GGA-PBEsol predicts that AgHfSi2 (P4/nmm) has a formation energy of -0.38 eV/atom.

rev-vdW-DF2 predicts that MgSr2GeN (P21/m) (remark: doubtful: it includes the strain energy of another functional's geometry) has a formation energy of -0.64 eV/atom.

SOGGA gives Ga3Zn5La2 (P-4m2) a formation energy of -0.46 eV/atom.

RPA@r²SCAN gives LiNbPtZn (F-43m) a formation energy of -0.48 eV/atom.

GGA-PBEsol predicts that Ni6FeSb (P4/mmm) has a formation energy of -0.12 eV/atom.

GGA-PBEsol gives ZrNaPO5 (C2/c) a formation energy of -2.80 eV/atom.

GGA-PBEsol gives Li2KICl2 (I-42m) a formation energy of -1.73 eV/atom.

GGA-PBEsol predicts that IrNiRu4Ta2 (P4/mmm) has a formation energy of -0.32 eV/atom.